Computed values

compound; symmetry; theory; result
Na3Ba3BiAs2; P-62m; r²SCAN+rVV10; "nearest neighbours (Na–As) 3.13 Å; nearest neighbours (Na–Bi) 3.20 Å; nearest neighbours (Ba–As) 3.45 Å"
C24H16FeN10Se2; P-1; r²SCAN+rVV10; "nearest neighbours (C–H) 1.08 Å; nearest neighbours (C–N) 1.17 Å; nearest neighbours (N–N) 1.31 Å; nearest neighbours (C–Se) 1.78 Å; nearest neighbours (Fe–N) 1.91 Å"
Mn3B2; P4/mbm; r2SCAN; "nearest neighbours (B–B) 1.82 Å; nearest neighbours (Mn–B) 2.19 Å"
HfCu3Zn; P21/m; r2SCAN; "nearest neighbours (Cu–Cu) 2.42 Å; nearest neighbours (Cu–Zn) 2.45 Å; nearest neighbours (Hf–Cu) 2.67 Å"
Sc2MgAg3; P4/mmm; r2SCAN; "nearest neighbours (Mg–Ag) 2.90 Å; nearest neighbours (Sc–Ag) 2.94 Å"
Ag2Cu2TeO6; C2/m; r2SCAN; "nearest neighbours (Te–O) 1.94 Å; nearest neighbours (Cu–O) 1.97 Å; nearest neighbours (Ag–O) 2.14 Å"
C30H24N6; P-1; r²SCAN+rVV10; "nearest neighbours (C–H) 1.08 Å; nearest neighbours (C–N) 1.16 Å; nearest neighbours (C–C) 1.21 Å"
CaFeAgP; P4/nmm; r2SCAN; "nearest neighbours (Fe–P) 2.31 Å; nearest neighbours (Ag–Ag) 2.69 Å; nearest neighbours (Ca–P) 2.99 Å"
Sc3GaS6; Cmc21; r2SCAN; "nearest neighbours (Ga–S) 2.25 Å; nearest neighbours (Sc–S) 2.54 Å"
Ba6PtAgAu2; R3; r2SCAN; "nearest neighbours (Ba–Pt) 3.15 Å; nearest neighbours (Ba–Au) 3.30 Å; nearest neighbours (Ba–Ag) 3.40 Å"
Ba4LaTi5O15; C2/m; r²SCAN+U; "nearest neighbours (Ti–O) 1.98 Å; nearest neighbours (La–O) 2.72 Å; nearest neighbours (Ba–O) 2.78 Å"
Nb6GaSn; Amm2; r2SCAN; "nearest neighbours (Nb–Nb) 2.78 Å; nearest neighbours (Nb–Ga) 2.79 Å; nearest neighbours (Nb–Sn) 2.83 Å"
KBeAsO4; I-4; r2SCAN; "nearest neighbours (Be–O) 1.63 Å; nearest neighbours (As–O) 1.68 Å; nearest neighbours (K–O) 2.65 Å"
LaRhAuSi2; I-4m2; r2SCAN; "nearest neighbours (Si–Si) 2.43 Å; nearest neighbours (Au–Si) 2.51 Å; nearest neighbours (Rh–Si) 2.51 Å; nearest neighbours (La–Si) 3.26 Å"
Mg3ZrNi8; R3m; r2SCAN; "nearest neighbours (Ni–Ni) 2.38 Å; nearest neighbours (Mg–Ni) 2.75 Å; nearest neighbours (Zr–Ni) 2.79 Å"
SrMgRh; P-62m; r2SCAN; "nearest neighbours (Mg–Rh) 2.84 Å; nearest neighbours (Sr–Rh) 3.07 Å"
NaMo2O2Cl6; C2/m; r²SCAN+U+rVV10; "nearest neighbours (Mo–O) 1.88 Å; nearest neighbours (Mo–Cl) 2.36 Å; nearest neighbours (Na–Cl) 3.00 Å"
Pu2O2Cl5; Cmmm; r²SCAN+U; "nearest neighbours (Pu–O) 2.05 Å; nearest neighbours (Pu–Cl) 2.71 Å"
Y8Ge3AsTe4; R-3m; r²SCAN+rVV10; "nearest neighbours (Y–Ge) 2.88 Å; nearest neighbours (Y–As) 2.90 Å; nearest neighbours (Y–Te) 3.12 Å"
RbEr2Cu3Se5; Cmcm; r2SCAN; "nearest neighbours (Cu–Se) 2.39 Å; nearest neighbours (Er–Se) 2.77 Å; nearest neighbours (Rb–Se) 3.41 Å"
Hf2Rh3; C2/m; r2SCAN; nearest neighbours (Hf–Rh) 2.65 Å
YGe2TaO8; I-4m2; r2SCAN; "nearest neighbours (Ge–O) 1.74 Å; nearest neighbours (Ta–O) 2.08 Å; nearest neighbours (Y–O) 2.21 Å"
Sc4Nb2Sn3C3; C2/c; r2SCAN; "nearest neighbours (Nb–C) 2.16 Å; nearest neighbours (Sc–C) 2.30 Å; nearest neighbours (Sc–Sn) 3.06 Å"
CuFeCm2O6; P21/c; r²SCAN+U; "nearest neighbours (Fe–O) 1.98 Å; nearest neighbours (Cu–O) 2.00 Å; nearest neighbours (Cm–O) 2.33 Å"
Hf6CoCu; I4/mmm; r2SCAN; "nearest neighbours (Hf–Co) 2.79 Å; nearest neighbours (Hf–Cu) 2.79 Å; nearest neighbours (Hf–Hf) 3.12 Å"
Lu2GaSbO7; Imma; r2SCAN; "nearest neighbours (Sb–O) 1.96 Å; nearest neighbours (Ga–O) 1.97 Å; nearest neighbours (Lu–O) 2.16 Å"
UCm4O10; I4/m; r2SCAN; "nearest neighbours (U–O) 2.23 Å; nearest neighbours (Cm–O) 2.33 Å"
Zr2TiAuO; P4/mmm; r2SCAN; "nearest neighbours (Ti–O) 2.04 Å; nearest neighbours (Zr–O) 2.23 Å; nearest neighbours (Zr–Au) 3.03 Å"
Mg5RhAg; P4/mmm; r2SCAN; "nearest neighbours (Mg–Rh) 2.69 Å; nearest neighbours (Mg–Mg) 2.81 Å; nearest neighbours (Mg–Ag) 2.95 Å"
Sc12Fe6In; Im-3; r2SCAN; "nearest neighbours (Fe–Fe) 2.14 Å; nearest neighbours (Sc–Fe) 2.55 Å; nearest neighbours (Sc–In) 3.20 Å"
Ca2MgNiGa6; P-3m1; r2SCAN; "nearest neighbours (Ni–Ga) 2.35 Å; nearest neighbours (Mg–Ga) 2.85 Å; nearest neighbours (Ca–Ga) 3.17 Å"
LuSeAt; Pmmn; r²SCAN+rVV10; "nearest neighbours (Lu–Se) 2.77 Å; nearest neighbours (Lu–At) 3.06 Å"